ordered Sn0.375Ge0.25Si0.375 (space group Cm, #8) / DFT-HSE06 / hole mass (harmonic mean over directions) 0.109 m_e / energy of mixing from Ge5Si3 and Sn5Si3 in the Cm structure 29.43 meV/atom
hcp Al (space group P63/mmc), -1.6% uniaxial strain along [0001] / DFT (LDA) (remark: doubtful) / energy relative to the unstrained cell 1.630 meV/atom
ScI3 (space group R-3), -1.5% biaxial strain in the (0001) plane / HSE06+D3 / volume 39 Å³ per atom
HgCu2Bi (space group Pmmn, #59) / DFT-HSE06 (remark: without LO-TO splitting) / highest zone-center phonon frequency 184 cm⁻¹
Pd2AgSn (space group P4/mmm) / DFT (LDA) / computed band gap 0.0 eV
Rh2In2Sn (space group P-3m1, #164), +3% (0001) biaxial strain / DFT-r2SCAN (remark: without LO-TO splitting) / highest zone-center phonon frequency 205 cm⁻¹
CsAgZnTe2 (space group I-4m2, #119) / PET-OMat-S+D3(BJ) (machine-learned potential) / volume 31 Å³ per atom
Zn7Se6Te (space group R3m, #160) / DFT-r2SCAN / mean electron effective mass 0.12 electron masses
MoN2F4 (space group P-1, #2), uniaxially strained by +1.6% along [100] / r2SCAN+rVV10 / net magnetic moment 0.3 μB per atom
ZrScPd4Zn6 (space group I4mm, #107) / HSE03 / density of states within about 0.4 eV of the Fermi level 0.418 states/eV per atom
Mn2FeCo (space group Pmm2, #25), P = 4 GPa / DFT-HSE06 (remark: without LO-TO splitting) / highest zone-center phonon frequency 324 cm⁻¹
Ta2Si3C4Ge (space group I-4m2), -4.5% biaxial strain in the (110) plane / MS-PBEl / volume 13 Å³ per atom
Ag3PSe4 (space group P-43m) / SevenNet-l3i5 (machine-learned potential) / formation energy -0.1 eV per atom
Fr5HBr4 (space group I4/m, #87) / DFT-HSE06 / computed band gap 3.5 eV
Rb2AgAlI6 (space group Fm-3m, #225) / DFT (LDA) (remark: doubtful: it includes the strain energy of another functional's geometry) / formation energy -1.1 eV per atom
V3C2 (space group R-3c, #167) / DFT-r2SCAN / density of states within about 0.2 eV of the Fermi level 0.635 states/eV per atom
Cd2HgTe3 (space group Imm2) / DFT-r2SCAN / volume 35 Å³ per atom
Cu2HgIn2Se5 (space group Cm) / DFT-r2SCAN / mean distance from Se to its 4 nearest neighbours 2.556 Å
La2O3 (space group Pbcn, #60) / DFT-r2SCAN / formation energy -3.6 eV per atom [lab value: La2O3 (P-3m1): formation enthalpy = -1799 kJ/mol (298 K)]
RbTaSI2Cl2 (space group C2) / DFT-PBEsol / density 4.328 g/cm³ / mean distance to the nearest neighbour 2.576 Å / lattice constant a 13.48 Å / lattice constant b 4.877 Å / lattice constant c 7.354 Å / β of the conventional cell 98.40 °
Pt5Ag (space group P4/mmm) / PET-OMat-S (machine-learned potential) / formation energy 0.0 eV per atom
Ag3PS4 (space group P-43m, #215), +0.5% (111) biaxial strain / DFT-HSE06 / lattice constant a 5.628 Å / density 4.497 g/cm³ / mean distance to the nearest neighbour 2.253 Å / shortest distance from Ag to its first shell of neighbours 2.577 Å / longest distance from Ag to its first shell of neighbours 2.596 Å / strain normal to the (111) plane -0.564 %
YLiO2 (space group P6_3/mmc, #194) / DFT (LDA) / computed band gap 3.3 eV
Cu2CaSiS3Se (space group Cm, #8) / PET-MAD-S 1.6+D3(BJ) (machine-learned potential) / formation energy -1.0 eV per atom